First-principles data

| Crystal | Space group | System | Method | Remark | Result |
|---|---|---|---|---|---|
| MnFe7 | I4/mmm, No. 139 | (100) surface, 9.9 Å slab | hybrid DFT (HSE06) | - | DOS near EF (about ±0.2 eV) 0.377 states/eV per atom; spin polarization P close to the Fermi level -38.91 %; largest on-site spin moment 3.884 μ_B |
| VNi3 | P6_3/mmc, No. 194 | - | HISS | - | DOS near EF (about ±0.2 eV) 0.529 states/eV per atom |
| SrCaAuAg | - | (110) slab, t ≈ 8 Å, outermost Ag atoms replaced with Cu | MS-PBEl | - | DOS near EF (about ±0.2 eV) 0.642 states/eV per atom |
| FeAl6Ge2 | P-62m | (10-10) surface, 17.5 Å film | r2SCAN+rVV10 | - | DOS near EF (about ±0.2 eV) 0.241 states/eV per atom |
| CuZn2Al | Pmmn, No. 59 | - | hybrid DFT (HSE06) | - | DOS near EF (about ±0.2 eV) 0.164 states/eV per atom |
| BaAu2GaAl | I-4m2, No. 119 | (100) surface, 6.7 Å slab | DFT (PBEsol) | - | DOS near EF (about ±0.2 eV) 0.492 states/eV per atom |
| NbWMo4 | Cmm2 | (100) surface, 6.3 Å film | hybrid DFT (HSE06) | - | DOS near EF (about ±0.2 eV) 0.635 states/eV per atom |
| V4W3Cr | P4/mmm, No. 123 | - | HISS | - | DOS near EF (about ±0.2 eV) 0.741 states/eV per atom |
| Ni2AuSn4 | R-3m | - | WC | - | DOS near EF (about ±0.2 eV) 0.386 states/eV per atom |
| Fe6Pt5Ni | Immm, No. 71 | (001) surface, 11.2 Å slab | DFT (r2SCAN) | - | DOS near EF (about ±0.2 eV) 0.742 states/eV per atom; spin polarization P close to the Fermi level -68.34 %; largest on-site spin moment 3.423 μ_B |
| TiV2Mn | Immm, No. 71 | (010) surface, 12.4 Å slab | hybrid DFT (HSE06) | - | DOS near EF (about ±0.2 eV) 0.679 states/eV per atom |
| BaCu4P2 | C2/m, No. 12 | (110) surface, 3.8 Å slab | DFT (LDA) | - | DOS near EF (about ±0.2 eV) 0.242 states/eV per atom |
| MgLa2 | P4/mmm, No. 123 | (110) surface, 5.3 Å slab | DFT (r2SCAN) | - | DOS near EF (about ±0.2 eV) 1.524 states/eV per atom |
| TiCo | Cmcm, No. 63 | - | hybrid DFT (HSE06) | - | DOS near EF (about ±0.2 eV) 0.212 states/eV per atom |
| ordered Hf0.2Ti0.8C | I4/m, No. 87 | - | r2SCAN-L | - | DOS near EF (about ±0.2 eV) 0.135 states/eV per atom |
| LaPtRhGe2 | P4/nmm, No. 129 | - | r2SCAN+SOC | - | DOS near EF (about ±0.2 eV) 0.409 states/eV per atom |
| Au5Ag4In2 | Pbam, No. 55 | (010) surface, 9.3 Å slab | DFT (r2SCAN) | doubtful | DOS near EF (about ±0.2 eV) 0.328 states/eV per atom |
| CoAuIn3 | P3m1, No. 156 | (11-20) surface, 6.7 Å slab | HISS | - | DOS near EF (about ±0.2 eV) 0.361 states/eV per atom |
| ZrNb2N | P4/nmm | - | WC | - | DOS near EF (about ±0.2 eV) 0.740 states/eV per atom |
| YRh2B2C | I4/mmm, No. 139 | - | SCAN+rVV10 | - | DOS near EF (about ±0.2 eV) 0.318 states/eV per atom |
| Sc5MnCu4 | P4/mmm, No. 123 | - | DFT (PBEsol) | - | DOS near EF (about ±0.2 eV) 0.909 states/eV per atom; spin polarization P close to the Fermi level -27.37 %; largest on-site spin moment 1.662 μ_B |
| CaPd4Ge2 | P4_2/mnm, No. 136 | (001) surface, 9.6 Å slab | DFT (PBEsol) | - | DOS near EF (about ±0.2 eV) 0.624 states/eV per atom |
| Sc5PtAu4 | P4/mmm, No. 123 | (110) surface, 7.1 Å slab | DFT (PBEsol) | doubtful | DOS near EF (about ±0.2 eV) 0.993 states/eV per atom |
| Ca8PtIn2 | C2/m | (001) surface, 6.7 Å film | r2SCAN+SOC | - | DOS near EF (about ±0.2 eV) 1.010 states/eV per atom |